{"formula": "tetragonal Zr4NbN4", "sg": "I4/m", "case": "(100) surface plane, 7.1 Å film", "xc": "HSE", "calculated band gap [eV]": 0.0}
{"formula": "tetragonal Hf5Zn", "sg": "P4/mmm", "case": "neutral vacancy on the zinc sublattice, 24-atom cell, Zn-rich", "xc": "r2SCAN+D3(BJ)-ATM", "remark": "doubtful: it includes the strain energy of another functional's geometry", "formation energy [eV]": 1.8}
{"formula": "tetragonal Ni3Ge", "sg": "I4/mmm", "case": "(100) surface plane, 5.4 Å film", "xc": "r²SCAN", "work function [eV]": 4.8}
{"formula": "tetragonal HfMoO4", "sg": "I41/amd", "case": "(110) surface plane, 5.3 Å film", "xc": "N12", "remark": "doubtful: it includes the strain energy of another functional's geometry", "surface energy [J/m²]": 1.7}
{"formula": "rhombohedral AgTl2I3", "sg": "R-3", "case": "chlorine dopant on an iodine site (1-fold site), 1 in 18", "xc": "mBEEF", "remark": "doubtful: it includes the strain energy of another functional's geometry", "substitution energy [eV]": -0.5}
{"formula": "Mg6SeSTe4", "sg": "Cm", "xc": "B1WC", "calculated band gap [eV]": 2.9}
{"formula": "monoclinic cobalt pyrovanadate", "sg": "C2/m", "case": "(010) surface plane, 8.5 Å film", "xc": "HSE", "calculated band gap [eV]": 3.4}
{"formula": "tetragonal CaMg2Cu4", "sg": "I4/mcm", "case": "(101) surface plane, 11.1 Å film", "xc": "LDA", "remark": "doubtful: it includes the strain energy of another functional's geometry", "surface energy [J/m²]": 1.4}